clean (100) surface of silicon with p(2×2) ordering of buckled dimers, Si atom (in H2ISi; bonded to 2 H and I, and to Si of the surface) of reacted SiH2I2 (split into H2ISi (on Si) and I (on Si)), adsorbate coverage of 0.85 per nm² | r2SCAN ΔSCF on r2SCAN+rVV10 geometries (remark: its lab check passed, but had no case like this; other products may be lower; less sure, as electrons probably drifted into a level that the hole pulls down) | core-level Si 2p3/2 binding energy (from the vacuum level of the adsorbate-free surface, calibrated to one measured line) 106.06 eV | core-level Si 2p3/2 binding-energy shift (relative to the substrate's own line) 1.82 eV | final-state (screening) part of the Si 2p3/2 shift (relative to the substrate's own line) 0.62 eV
α-cristobalite SiO2(101) with 4.9 single silanols per nm², Si atom (in C3H8Si; bonded to 3 C, and to O of the surface) of the adsorbed product of the step O-SiMe3* + H → O-SiMe2(CH2)* + H2 (earlier: SiMe3(NMe2) binds at O-H and loses NMe2 as HNMe2), coverage 0.61 per nm² | HSE06 ΔSCF on r2SCAN+rVV10 geometries (remark: its lab check passed, but had no case like this; the product may have lower forms) | core-level Si 2p3/2 binding energy (from the vacuum level of the adsorbate-free surface, calibrated to one measured line) 106.70 eV | core-level Si 2p3/2 binding-energy shift (relative to the substrate's own line) -1.99 eV
clean NiSi(010) (Pnma setting, b the shortest axis), Si atom (bonded to 4 Cl, and to Si of the surface) of intact adsorbed SiCl4, adsorbate coverage of 0.89 per nm² | r2SCAN ΔSCF on r2SCAN+rVV10 geometries (remark: its lab check passed, but had no case like this; the thin slab distorts; the surface is metastable, as it has a lower form; at best metastable, as a reacted form is lower) | core-level Si 2p3/2 binding energy (from the Fermi level, calibrated to one measured line) 101.96 eV | core-level Si 2p3/2 binding-energy shift (relative to the substrate's own line) 2.39 eV | initial-state part of the Si 2p3/2 shift (relative to the substrate's own line) 1.96 eV | final-state (screening) part of the Si 2p3/2 shift (relative to the substrate's own line) 0.43 eV
bare Mo(110), Si atom (bonded to 3 H and N, and to 2 Mo of the surface) of intact adsorbed trisilylamine, coverage 0.89 per nm² | RPBE ΔSCF on r2SCAN+rVV10 geometries (remark: its lab check passed, but had no case like this; partly dissociated, with a bond stretched by over 18%; at best metastable, as a reacted form is lower) | core-level Si 2p3/2 binding energy (from the Fermi level, calibrated to one measured line) 100.46 eV
bare β-Si3N4(0001), surface Si atom (bonded to 3 N, and to O of the adsorbate; 0.3 Å below the adsorbate-free surface's top heavy atom) beside reacted acetic acid (split into C2H3O (on N and Si) and OH (on Si)), coverage 0.67 per nm² | PBEsol ΔSCF on r2SCAN+rVV10 geometries (remark: its lab check passed, but had no case like this; the surface is metastable, as it has a lower form; other products may be lower) | core-level Si 2p3/2 binding energy (from the vacuum level of the adsorbate-free surface, calibrated to one measured line) 106.97 eV | core-level Si 2p3/2 binding-energy shift (relative to the substrate's own line) 0.25 eV
bare CoSi2(111), ending in a Si-Co-Si trilayer, surface Si atom (bonded to H, 3 Co and Si; level with the adsorbate-free surface's top heavy atom) beside reacted H2 (split into 2 × H (on Co and Si)), coverage 0.91 per nm² | PBEsol ΔSCF on r2SCAN+rVV10 geometries (remark: its lab check passed, but had no case like this; other products may be lower) | core-level Si 2p3/2 binding energy (from the Fermi level, calibrated to one measured line) 99.12 eV | core-level Si 2p3/2 binding-energy shift (relative to the substrate's own line) -0.45 eV
bare Ru(0001), Si atom (in SiH; bonded to H, and to 3 Ru of the surface) of the adsorbed product of the step SiH3* → SiH2* + H* (earlier: SiH4 dissociates at its bond to H), coverage 0.99 per nm² | RPBE ΔSCF on r2SCAN+rVV10 geometries (remark: its lab check passed, but had no case like this; the product may have lower forms) | core-level Si 2p3/2 binding energy (from the Fermi level, calibrated to one measured line) 98.90 eV
clean RuAl(110), Si atom (in H4NSi3; bonded to 2 H and N, and to Ru of the surface) of reacted trisilylamine (split into H4NSi3 (on Al and Ru) and 5 × H (on Ru)), adsorbate coverage of 1.00 per nm² | r2SCAN ΔSCF on r2SCAN+rVV10 geometries (remark: its lab check passed, but had no case like this; other products may be lower) | core-level Si 2p3/2 binding energy (from the Fermi level, calibrated to one measured line) 99.32 eV